First-principles data

formula  system  theory  remark  estimated residual outward kinetic energy of MoF after escape, for a recoil energy of 7.926 eV [eV]  estimated residual outward kinetic energy of MoF after escape, for a recoil energy of 10.83 eV [eV]
initially clean Mo(100) surface with F at a coverage of 1.3 × 10¹⁴ cm⁻²  recoil ejection of MoF from the surface, kick along the outward normal to the group MoF as a whole with ligands that it shared with its neighbours, which has 9 Mo-Mo and 1 F-Mo bonds to the surface and whose Mo lies 1.69 Å below the highest atom, 0.79 nm² cell at 0 K  r2SCAN molecular dynamics  not checked against measurements  0.20  3.19